Computed values

Task: estimate the rev-vdW-DF2 result for the reaction CHCHCHC* → CHCHC* + CH* on Al/Cu-terminated θ-CuAl2(101).
Answer: C–C distance at the transition state (breaking bond) 2.14 Å, magnitude of the TS imaginary frequency with the slab atoms held fixed 355 cm⁻¹, net QTAIM charge on the adsorbate in the transition state -3.93 e and ZPE(TS) − ZPE(reactant state) -0.10 eV